| Compound | Space group | Case | Functional | ΔV/V [%] |
|---|---|---|---|---|
| tetragonal HfZr3Pd2 | P4mm | under 8 GPa pressure | r²SCAN | -5.321 |